{"formula": "MgO", "sg": "Fm-3m", "case": "vacancy of O, in its lowest form at each charge", "xc": "DD-r2SCAN", "remark": "not checked against measurements", "principal value of the isotropic elastic dipole tensor, P, for q = +2 and EF = E_VBM (positive = expansive) [eV]": 6.7}
{"formula": "interstitial Mg atom in amorphous hydrogenated silicon carbonitride, a-SiCN:H, containing 39 at.% H", "case": "averaged over the lowest-energy site in each cell", "xc": "PBEsol on r2SCAN geometries", "remark": "not checked against measurements; the glass is a bond-switching model", "charge-state transition level (2+/0) referenced to the VBM [eV]": 1.12}
{"formula": "dried amorphous SiO2, with strained, exposed Si and 1.4 free OH per nm²", "case": "O atom (in C2H5O; bonded to C, and to Si of the surface) of reacted Si(OEt)4 (split into C6H15O3Si (on O) and C2H5O (on Si)), coverage 0.69 per nm²", "xc": "PBEsol ΔSCF on r2SCAN+rVV10 geometries", "remark": "its lab check passed, but had no case like this; one small patch, and a learned potential made the glass; the surface is metastable, as it has a lower form; other products may be lower", "O 1s BE (vs. E_vac of the adsorbate-free surface, one-point calibration to experiment) [eV]": 537.89, "O 1s core-level shift with respect to the substrate line [eV]": -0.28}
{"formula": "clean NiAl(110) slab", "case": "surface Ni atom (bonded to 6 Al and 4 Ni, and to P of the adsorbate; level with the adsorbate-free surface's top heavy atom) beside intact adsorbed PH3, surface coverage 1.08 nm⁻²", "xc": "r2SCAN on r2SCAN+rVV10 geometries", "net Bader charge of the nickel atom in the ground state [e]": -1.36, "QTAIM charge of Ni in the presence of the core hole, including the hole's charge [e]": -0.61}
{"formula": "breaking of the Si-C bond in a cluster model of SiC or SiCO, SiF₃-CH₂SiH₃, by H2O in the aqueous phase", "case": "microsolvated by 3 additional waters, in pure water, associative channel", "xc": "LC-ωPBE-D3(BJ)/SMD//B3LYP-D4", "remark": "this method missed its lab check", "ΔG(separated reactants → reactant complex) at 25 °C [kJ/mol]": 19.6, "G(TS1) − G(separated reactants) for Si–O formation at 25 °C [kJ/mol]": 35.6, "Gibbs free energy of the first intermediate (adduct) relative to the separated reactants at 25 °C [kJ/mol]": 20.2, "G_rel of the 2nd TS (H transfer, 25 °C, reference: reactants at infinite separation) [kJ/mol]": 23.5, "Gibbs free energy of the second intermediate (adduct) relative to the separated reactants at 25 °C [kJ/mol]": 19.8, "Gibbs energy of the third transition state relative to the separated reactants (Si-C breaks and H transfer, 25 °C) [kJ/mol]": 147.8}
{"formula": "amorphous HfO₂ with 6.7 OH per 100 Å² of surface", "case": "reaction O-H* + Hf(OtBu)4 → O-Hf(OtBu)3* + tBuOH (Hf(OtBu)4 = tetrakis(tert-butoxo)hafnium) at a full inhibitor layer of acetic acid (bound by AcOH + OH* → C2H3O2* + H2O; 6.7 per nm²), less one molecule per cell,, 1.19 nm² supercell, gas pressure 10 Pa", "xc": "transition-state theory on optB88-vdW//r2SCAN+rVV10", "remark": "not checked against measurements; a higher saddle may lie on the way; a surface atom is drawn up, over an unknown barrier; an unconfirmed saddle; crowded by its periodic images; one patch of a glass that a learned potential made; with estimated vibrations", "Arrhenius activation energy at 250 °C, relative to the adsorbed state [eV]": 1.25, "common logarithm of the forward reaction rate coefficient (per second, from the adsorbed state) at 250 °C": 1.0}
{"formula": "Ir(111)-(2×2) with 0.25 ML of O in fcc sites", "case": "O atom (in OH; bonded to H, and to Ir of the surface) of reacted acetic acid (split into C2H3O (on Ir and O) and OH (on Ir)), surface coverage 0.98 nm⁻²", "xc": "r2SCAN on r2SCAN+rVV10 geometries", "remark": "other products may be lower", "net Bader charge of the oxygen atom in the ground state [e]": -1.05, "QTAIM charge of O in the presence of the core hole, including the hole's charge [e]": -0.77, "extra electrons in the adsorbate's Bader volumes with the core hole relative to the ground state (overestimate of charge transfer)": 0.58}
{"formula": "gaseous WOCl", "xc": "PBE0-D3(BJ)", "energy of the broken-symmetry doublet relative to the quartet [kJ/mol]": 54.4}
{"formula": "free-standing (001) slab of tetragonal (P42/nmc) Hf₀.₅Zr₀.₅O₂ with 6 cation layers", "case": "indices based on a 3.6 × 3.6 × 5.2 Å unit cell, layered Hf/Zr ordering, 2 adsorbed NH₃ per face, 26 Å² surface cell", "xc": "PBEsol on r2SCAN+rVV10 geometries", "remark": "not checked against measurements; it may have no barrier to the lower form; sensitive to the arrangement of H; only metastable", "absolute value of the vacuum-level discontinuity across the film [eV]": 0.00}
{"formula": "overall reaction TiBr₄(g) + 4 SiH₃N(CH₃)₂(g) = TiSi₂(s) + 4 CH₃NCH₂(g) + 2 SiBr₂(g) + 8 H₂(g)", "xc": "ωB97M(2) with measured sublimation enthalpies and rev-vdW-DF2's formation energy of the solid", "remark": "the same calculation in ωB97M-V missed its lab check", "reaction enthalpy ΔH at T = 298 K [eV]": 7.90}
{"formula": "gas-phase dissociative ionization e⁻ + SiH2(iBu) → SiH2 + iBu⁺ (rearranged) + 2 e⁻", "xc": "ωB97M-V//ωB97X-D3(BJ)", "remark": "not checked against measurements", "Eth (thermochemical, 0 K) [eV]": 8.88}
{"formula": "4H-silicon carbide", "sg": "P6₃mc", "case": "vacancy–Cl defect pair (VSi–ClC), 4H polytype, C(h) and Si(k) sites, q = 0, S = 1/2, ~C1", "xc": "PBEsol on HSE06 geometries", "N↑ − N↓ summed over all C atoms [electrons]": 0.91, "N↑ − N↓ summed over all Cl atoms [electrons]": 0.01, "N↑ − N↓ summed over all Si atoms [electrons]": 0.07}
{"formula": "germanium (space group Fd-3m) substitutionally doped with thallium to 6.8×10²⁰ atoms/cm³ (1.56 atomic percent)", "case": "periodic arrangement of neutral dopant atoms, undoped bulk r2SCAN cell dimensions, without spin-orbit coupling, E_CBM evaluated at L", "xc": "LAK on r2SCAN geometries", "remark": "not checked against measurements", "rms hole–impurity matrix element times supercell volume at momentum transfer 0.55 Å⁻¹, 0.38 eV from the band edge [eV Å³]": 130}
{"formula": "amorphous In-Ga-Zn-O (In:Ga:Zn = 1:1:4)", "case": "O atom (bonded to 2 In and 1 Zn at 1.93 to 2.16 Å), pristine structure from quench run 1", "xc": "r2SCAN with semicore states", "remark": "such values missed their lab check; a learned potential made the glass", "nuclear quadrupole coupling constant C_Q of ¹⁷O [MHz]": 2.96}
{"formula": "ring-opening reaction of cyclo[C(O)CCCHCHCHCHCH]* to adsorbed CCCHCHCHCHCHCO over Cu(111)", "xc": "rev-vdW-DF2", "remark": "this method missed its lab check; a lower path, on which other bonds change too, may exist", "intrinsic activation energy of the surface step, from the adsorbed reactant [eV]": 1.56}
{"formula": "aqueous conversion of [Fe(NH3)3(H2O)3]²⁺ (octahedral, quintet) to [Fe(NH3)3(H2O)2]²⁺ (trigonal bipyramidal, quintet)", "case": "stoichiometry completed with H₂O(l)", "xc": "PBE0-D3(BJ)/SMD//B3LYP-D4 with no outer waters", "remark": "not checked against measurements", "standard Gibbs free energy change at 25 °C [kJ/mol]": 5.0}